Simulation summary

Crystal  Symmetry  Case  Functional  Remark  Result
monoclinic HfIn$_2$Se$_3$  P2$_1$/m  two-dimensional structure, 1-layer  LDA  -  electron affinity 3.9 eV
Cr3Rh7  C2/m  (100) surface, 13.2 Å film  r2SCAN  not the ground state; doubtful: a reported test of magnetic order or of stability may not show what is said of it  largest spin moment on one atom 3.445 μB
cubic SrBa$_3$Po$_4$  Pm$\bar{3}$m  -  HSE12s  doubtful: it includes the strain energy of another functional's geometry  energy of mixing from BaPo and SrPo in the Fm-3m structure 14.84 meV/atom
tetragonal Ni$_5$CuSb$_2$  I4/mmm  -  LDA  doubtful: it includes the strain energy of another functional's geometry  formation energy 0.0 eV/atom
gamma-GaSe  R3m  Ru$_{Se}$ defect (site 2 of 2), 1 of 14 replaced  PBEsol+DMFT  -  largest lasting moment of a d shell in the paramagnet 1.995 μB; largest instantaneous moment of a d shell 2.252 μB
rhombohedral Al$_2$ZnPd$_4$La  R$\bar{3}$m  Cd$_{Zn}$ defect, 1 of 4 replaced  OFR2  -  density of states within about 0.4 eV of the Fermi level 0.463 states/eV per atom
tetragonal InAgTe$_2$  P$\bar{4}$m2  v$_{Ag}^{0}$ defect, supercell of 32 atoms  LDA  -  theoretical gap between filled and empty levels 0.000 eV
rhombohedral BiInCs$_2$I$_6$ (10$\bar{1}$0)  R$\bar{3}$  thickness t = 7.7 Å  PBEsol  -  electron affinity 4.0 eV
TiAu4Zn3  Cmmm  -  MACE-MPA-0 (machine-learned potential)  -  volume 16 Å³/atom
monoclinic Ru$_2$Y$_2$BSi$_2$  C2/m  Ga$_{B}$ defect, 1 of 4 replaced  PET-MAD-S 1.6 (machine-learned potential)  -  substitution energy 1.5 eV
Au7Ag2In2  C2/m  (110) surface, 12.4 Å film  PBEsol  doubtful: the cells may differ in a second way, such as a distortion that only some of them made, so their differences needn't come from the stated change  density of states within about 0.2 eV of the Fermi level 0.391 states/eV per atom
rhombohedral NbHf$_4$C$_4$N  R$\bar{3}$m  -  r²SCAN+SOC  -  density of states within about 0.4 eV of the Fermi level 0.214 states/eV per atom
monoclinic La$_6$GeTe$_5$ (0 1 0)  C2/m  thickness t = 13.5 Å  PBEsol  -  theoretical band gap 0.0 eV
rhombohedral Y$_2$AsSb  R$\bar{3}$m  Hf$_{Y}$ defect, 1 of 14 replaced  r2SCAN  -  lattice constant a 4.216 Å; lattice constant c 20.83 Å; mean distance from the doped site to its 6 nearest neighbours 2.881 Å; change in volume per atom -1.796 %
BaAu2GaGe  P4/nmm  (100) surface, 6.9 Å film  HSE06  doubtful: it includes the strain energy of another functional's geometry  surface energy 0.7 J/m2
RbNdS2  R-3m  -  r2SCAN  -  largest spin moment on one atom 2.694 μB
orthorhombic Zn$_2$AgY$_5$  Fmmm  Al$_{Zn}$ defect, 1 of 8 replaced  MACE-MPA-0 (machine-learned potential)  -  substitution energy -0.2 eV
TiNi5  Cmmm  -  SevenNet-l3i5 (machine-learned potential)  -  shear modulus (Hill average) 65.41 GPa; Young's modulus (Hill average) 175.4 GPa; Poisson's ratio (Hill average) 0.341; longitudinal speed of sound in a polycrystal 5.714 km/s; transverse speed of sound in a polycrystal 2.808 km/s; elastic Debye temperature 417.3 K
triclinic AlInS$_2$  P$\bar{1}$  -  PBEsol  -  hole mass (harmonic mean over directions) 0.493 m_e; shear modulus (Hill average) 11.51 GPa; Young's modulus (Hill average) 29.83 GPa; Poisson's ratio (Hill average) 0.296; longitudinal speed of sound in a polycrystal 3.280 km/s; transverse speed of sound in a polycrystal 1.765 km/s
monoclinic Zn$_4$Cd$_4$S$_7$Te  Pm  -  HSE06  -  theoretical widest gap near the Fermi level 1.345 eV; theoretical gap between filled and empty levels 1.345 eV
monoclinic Ge$_2$SeTe (0 1 0)  Cm  thickness t = 8.1 Å  r2SCAN  -  electron affinity 4.1 eV
cubic AlNaFr$_2$Cl$_6$  Fm$\bar{3}$m  Pb$_{Na}$ defect, 1 of 4 replaced  LDA  -  net spin moment of the cell 0.997 μB; largest spin moment on one atom 0.235 μB
orthorhombic CdPb$_2$S$_3$ (1 0 0)  Imm2  thickness t = 6.3 Å  r²SCAN+rVV10  doubtful: it includes the strain energy of another functional's geometry  surface energy 0.8 J/m2
monoclinic SnPb$_2$Se$_3$  P2/m  S$_{Se}$ defect (site 3 of 4), 1 of 12 replaced  HSE06  doubtful: the cells may differ in a second way, such as a distortion that only some of them made, so their differences needn't come from the stated change  substitution energy 0.1 eV